DFT results

With HSE06@PBE, we obtain for a 2D sheet of tungsten ditelluride an E_vac − E_CBM of 3.28 eV.